Task: estimate the PW91 result for Si (#221) (remark: doubtful).
Answer: density of electronic states g(E) within roughly 0.4 eV on either side of the Fermi level 0.448 states/eV per atom

Task: estimate the DFT-PBEsol result for NbSi2C3 (#156) (on the lattice of TiSi2C3) (remark: doubtful: the average over energy may be far from the value at the Fermi level itself, and can even change the other way).
Answer: density of electronic states g(E) within roughly 0.4 eV on either side of the Fermi level 0.273 states/eV per atom

Task: estimate the LAK result for Zr10Al3Sb3 (#189) (+2.4% biaxial strain in the (0001) plane).
Answer: density of electronic states g(E) within roughly 0.4 eV on either side of the Fermi level 0.536 states/eV per atom

Q: What does DFT-PBE give for ordered W0.5Mo1.5N (#115) (P-4m2 order with 33% unlike pairs)?
A: The density of electronic states g(E) within roughly 0.4 eV on either side of the Fermi level is 0.636 states/eV per atom.

Task: estimate the revPBE result for CaFe2S4 (#141) (at 3 GPa) (remark: doubtful: the average over energy may be far from the value at the Fermi level itself, and can even change the other way).
Answer: density of electronic states g(E) within roughly 0.4 eV on either side of the Fermi level 0.588 states/eV per atom

Task: estimate the vdW-DF-C09 result for CuMnV2Te7 (#5).
Answer: density of electronic states g(E) within roughly 0.4 eV on either side of the Fermi level 0.635 states/eV per atom, spin polarization ratio near the Fermi energy 4.76 % and max. atomic spin moment ms 3.305 μB

Task: estimate the r2SCAN+D3(BJ) result for orthorhombic WTe2.
Answer: density of electronic states g(E) within roughly 0.4 eV on either side of the Fermi level 0.224 states/eV per atom

Task: estimate the PBE+D3(BJ) result for Sn4S6SeTe (P3m1).
Answer: density of electronic states g(E) within roughly 0.4 eV on either side of the Fermi level 0.371 states/eV per atom

Task: estimate the DFT-r2SCAN result for TiTaSi2 (Pmm2) (at 2.5 GPa).
Answer: density of electronic states g(E) within roughly 0.4 eV on either side of the Fermi level 0.482 states/eV per atom

Task: estimate the DFT-PBE result for ZrFe6Ga6 (#71).
Answer: density of electronic states g(E) within roughly 0.4 eV on either side of the Fermi level 0.585 states/eV per atom, spin polarization ratio near the Fermi energy -26.62 % and max. atomic spin moment ms 1.814 μB

Task: estimate the DFT-PBEsol result for Nb3VSe6 (P6322).
Answer: density of electronic states g(E) within roughly 0.4 eV on either side of the Fermi level 0.212 states/eV per atom, spin polarization ratio near the Fermi energy 61.94 % and max. atomic spin moment ms 1.745 μB

Task: estimate the DFT-r2SCAN result for CdCrSSe (#160).
Answer: density of electronic states g(E) within roughly 0.4 eV on either side of the Fermi level 0.312 states/eV per atom and max. atomic spin moment ms 3.242 μB

Task: estimate the DFT-PBEsol result for ordered IrPdGe0.25Si1.75 (#6) (+4.5% shear strain between [010] and [001]).
Answer: density of electronic states g(E) within roughly 0.4 eV on either side of the Fermi level 0.242 states/eV per atom

Task: estimate the rev-vdW-DF2 result for CuO (#129).
Answer: density of electronic states g(E) within roughly 0.4 eV on either side of the Fermi level 0.484 states/eV per atom

Task: estimate the DFT-PBE result for B2 MnNi (Pm-3m) (remark: not the ground state).
Answer: density of electronic states g(E) within roughly 0.4 eV on either side of the Fermi level 0.841 states/eV per atom and max. atomic spin moment ms 3.425 μB

Q: What does RPBE give for ordered PtNiGe0.75Si1.25 (#6)?
A: The density of electronic states g(E) within roughly 0.4 eV on either side of the Fermi level is 0.287 states/eV per atom.

Q: What does DFT (LDA) give for TaSiC2 (#156) (-4.5% uniaxial strain along [11-20])?
A: The density of electronic states g(E) within roughly 0.4 eV on either side of the Fermi level is 0.365 states/eV per atom, the E(ε) − E(0) is 27.54 meV/atom and the uniaxial stress (tension positive) is -16.77 GPa.

Task: estimate the PBE+D3(BJ) result for AlBAs2 (#187).
Answer: density of electronic states g(E) within roughly 0.4 eV on either side of the Fermi level 0.372 states/eV per atom

Q: What does RPBE give for Ti4Co7Ge6 (Im-3m) (remark: doubtful)?
A: The density of electronic states g(E) within roughly 0.4 eV on either side of the Fermi level is 0.693 states/eV per atom.

Task: estimate the DFT-PBE result for ZrTa3Nb4N8 (P3m1) (-1% biaxial strain in the (0001) plane).
Answer: density of electronic states g(E) within roughly 0.4 eV on either side of the Fermi level 0.230 states/eV per atom, E(ε) − E(0) 5.053 meV/atom and average in-plane stress (σxx + σyy)/2 (tensile > 0) -7.290 GPa

Q: What does RPBE give for FeNbTe4 (Pm)?
A: The density of electronic states g(E) within roughly 0.4 eV on either side of the Fermi level is 0.678 states/eV per atom.

Task: estimate the DFT-r2SCAN result for PbSiGe2 (F-43m).
Answer: density of electronic states g(E) within roughly 0.4 eV on either side of the Fermi level 0.139 states/eV per atom

Q: What does DFT-r2SCAN give for Co3PtNi8 (C2/m)?
A: The density of electronic states g(E) within roughly 0.4 eV on either side of the Fermi level is 0.988 states/eV per atom, the spin polarization ratio near the Fermi energy is -70.45 % and the max. atomic spin moment ms is 1.978 μB.

Task: estimate the vdW-DF2 result for Ba2LaCu3O7 (#47) (at 5 GPa).
Answer: density of electronic states g(E) within roughly 0.4 eV on either side of the Fermi level 0.322 states/eV per atom

Task: estimate the DFT-PBEsol result for Hf5ZrN6 (#187) (-3% biaxial strain in the (0001) plane).
Answer: density of electronic states g(E) within roughly 0.4 eV on either side of the Fermi level 0.278 states/eV per atom, E(ε) − E(0) 45.03 meV/atom and average in-plane stress (σxx + σyy)/2 (tensile > 0) -20.73 GPa

Q: What does DFT-PBEsol give for NbSiC2 (#156)?
A: The density of electronic states g(E) within roughly 0.4 eV on either side of the Fermi level is 0.221 states/eV per atom.

Task: estimate the DFT-PBE result for m-Ni4B3 (-1% biaxial strain in the (001) plane).
Answer: density of electronic states g(E) within roughly 0.4 eV on either side of the Fermi level 0.401 states/eV per atom, E(ε) − E(0) 2.170 meV/atom and average in-plane stress (σxx + σyy)/2 (tensile > 0) -4.426 GPa

Q: What does DFT-PBEsol give for RuCo3NiSi10 (Cm) (at 8 GPa) (remark: doubtful: the cells may differ in a second way, such as a distortion that only some of them made, so their differences needn't come from the stated change)?
A: The density of electronic states g(E) within roughly 0.4 eV on either side of the Fermi level is 0.281 states/eV per atom.

Q: What does PBE+D3(BJ) give for Zn6Bi3BrCl2 (#157)?
A: The density of electronic states g(E) within roughly 0.4 eV on either side of the Fermi level is 0.199 states/eV per atom.

Task: estimate the PBE+rVV10L result for rock salt InN.
Answer: density of electronic states g(E) within roughly 0.4 eV on either side of the Fermi level 0.035 states/eV per atom

Q: What does DFT-PBE give for PbAs2Sb2O9 (#139) (at 5 GPa) (remark: doubtful)?
A: The density of electronic states g(E) within roughly 0.4 eV on either side of the Fermi level is 0.075 states/eV per atom.

Q: What does DFT-r2SCAN give for ZrFe6Si6 (Cmmm) (+0.75% uniaxial strain along [1-100])?
A: The density of electronic states g(E) within roughly 0.4 eV on either side of the Fermi level is 0.651 states/eV per atom and the max. atomic spin moment ms is 2.020 μB.